When tetragonal Cs3 F6 Mn1 in I4/mmm is calculated with r²SCAN+U, the distance between the nearest manganese and fluorine atoms is 1.87 angstrom and the distance between the nearest cesium and fluorine atoms is 2.79 angstrom.